{"compound": "monoclinic Rb₂OsO₂F₄", "space_group": "C2/m", "system": "substitutional S on the O site, on 1 of 8 sublattice sites", "method": "DFT-LDA", "calculated gap between filled and empty levels [eV]": 0.580}
{"compound": "Zr4FeAg", "space_group": "P4/mcc", "system": "(101) surface, 8.4 Å film", "method": "TASK", "calculated band gap [eV]": 0.00}
{"compound": "trigonal CoCu₂Al₃ (11-20) surface", "space_group": "P3m1", "system": "4.1 Å thick", "method": "vdW-DF-cx", "remark": "doubtful", "magnetic moment [μB per atom]": 0.21}
{"compound": "Ir2Pt", "space_group": "I4/mmm", "system": "(100) surface, 8.2 Å film", "method": "MS-B86bl", "remark": "doubtful: it includes the strain energy of another functional's geometry", "surface energy [J/m²]": 2.81}
{"compound": "Ba2CuO3", "space_group": "Immm", "system": "Ru substituting for Cu, 1 in 5", "method": "hybrid DFT (HSE06)", "density of states within about 0.4 eV of the Fermi level [states/eV per atom]": 0.020, "spin polarisation near the Fermi level [%]": -1.81, "net spin moment of the cell [μB]": 4, "largest spin moment on one atom [μB]": 1.858}
{"compound": "rhombohedral Sc₃HfPd₄", "space_group": "R-3m", "system": "substitutional W on the Hf site, on 1 of 4 sublattice sites", "method": "PET-MAD-S 1.6 (machine-learned potential)", "substitution energy [eV]": 2.85}
{"compound": "cubic RhSbS", "space_group": "P2₁3", "method": "hybrid DFT (HSE06)", "calculated widest gap near the Fermi level [eV]": 1.552, "calculated gap between filled and empty levels [eV]": 1.552}
{"compound": "orthorhombic SrGeOSe₂", "space_group": "P2₁2₁2₁", "method": "SevenNet-l3i5+D3(BJ) (machine-learned potential)", "remark": "without LO-TO splitting", "highest zone-center phonon [cm⁻¹]": 664}
{"compound": "Y₂NiZn", "system": "(110)-oriented film, ~10 Å thick, outermost Y replaced by Sc", "method": "DFT (r2SCAN)", "density of states within about 0.2 eV of the Fermi level [states/eV per atom]": 0.777}
{"compound": "monoclinic H₂FePO₅", "space_group": "C2/c", "method": "DFT (r2SCAN)", "remark": "not the ground state", "largest spin moment on one atom [μB]": 4.067}
{"compound": "L12 Ni₃Ge", "space_group": "Pm-3m", "method": "DFT-LDA", "calculated band gap [eV]": 0.00}
{"compound": "Al6Ge5", "space_group": "R-3c", "system": "Pd substituting for Ge (4-fold site), 1 in 20", "method": "hybrid DFT (HSE06)", "substitution energy [eV]": 0.20}
{"compound": "YPdBC", "system": "(100)-oriented film, roughly 9 angstroms thick, using the ordered phase's crystallographic axes", "method": "DFT (r2SCAN)", "work function [eV]": 3.61}
{"compound": "cubic MnRhCoGa", "space_group": "F-43m", "method": "DFT (PBEsol)", "remark": "without LO-TO splitting", "highest zone-center phonon [cm⁻¹]": 248}
{"compound": "monoclinic HfTaNb₂S₈", "space_group": "C2/m", "system": "nanosheet, layer number N = 1", "method": "PET-OMat-S (machine-learned potential)", "remark": "doubtful: it includes the strain energy of another functional's geometry", "formation energy [eV per atom]": -1.14}
{"compound": "tetragonal PuIn (110) surface", "space_group": "P4/mmm", "system": "11.0 Å thick", "method": "PET-OMat-S (machine-learned potential)", "surface energy [J/m²]": 0.87}